Calculated properties

Within DFT-HSE06, a fluorine–aluminum defect pair (FO–AlZr) in monoclinic zirconium dioxide (charge +1, spin 1/2, on the O site with 3 Zr at a mean 2.09 Å, about C1 symmetry, nucleus: O with 3 Zr at 2.13 to 2.24 Å and 1 O at 2.38 Å, with the most spin) (remark: a lower, rearranged state exists) is found to have a ¹⁷O principal hyperfine coupling constant (smallest in magnitude) of 54.2 MHz, an intermediate-magnitude principal value of the ¹⁷O hyperfine tensor of 54.9 MHz, a ¹⁷O A-tensor eigenvalue of largest magnitude of -278 MHz and a core-polarisation term of the isotropic ¹⁷O HFCC of 95.3 MHz. Within DFT-HSE06, a vacancy–hafnium defect pair (VAl–HfAl) in theta-aluminum oxide (charge +1, spin 3/2, on the Al site with 4 O at a mean 1.77 Å and the Al site with 4 O at a mean 1.77 Å, about Cs symmetry, nucleus: O with 3 Al at 1.76 to 1.89 Å, 2.46 Å from the atom with the most spin, mean of 2 alike) (remark: the ground state is unsure) is found to have a ¹⁷O principal hyperfine coupling constant (smallest in magnitude) of -3.17 MHz, an intermediate-magnitude principal value of the ¹⁷O hyperfine tensor of -3.32 MHz, a ¹⁷O A-tensor eigenvalue of largest magnitude of -21.5 MHz and a core-polarisation term of the isotropic ¹⁷O HFCC of 4.95 MHz. Within DFT-HSE06, a vacancy of Ge next to interstitial H in α-quartz GeO2 (space group P3121) (charge 0, spin 1/2, about C1 symmetry, nucleus: O with 1 Ge at 1.78 Å, with the most spin) is found to have a ¹⁷O principal hyperfine coupling constant (smallest in magnitude) of 98.2 MHz, an intermediate-magnitude principal value of the ¹⁷O hyperfine tensor of 102 MHz, a ¹⁷O A-tensor eigenvalue of largest magnitude of -315 MHz and a core-polarisation term of the isotropic ¹⁷O HFCC of 118 MHz. Al on Hf's site next to N on O's site in HfZrO4 (space group Pc) (polar orthorhombic phase, Hf and Zr in alternate (001) planes, charge +3, spin 1/2, on the O site with 2 Hf and 1 Zr at a mean 2.11 Å, about C1 symmetry, nucleus: O with 1 N at 1.32 Å, 1 Hf at 2.16 Å and 1 Zr at 2.54 Å, 1.32 Å from the atom with the most spin) was studied in DFT-HSE06, where its ¹⁷O principal hyperfine coupling constant (smallest in magnitude) equals 16.1 MHz, its intermediate-magnitude principal value of the ¹⁷O hyperfine tensor equals 18.3 MHz, its ¹⁷O A-tensor eigenvalue of largest magnitude equals -106 MHz and its core-polarisation term of the isotropic ¹⁷O HFCC equals 32.7 MHz.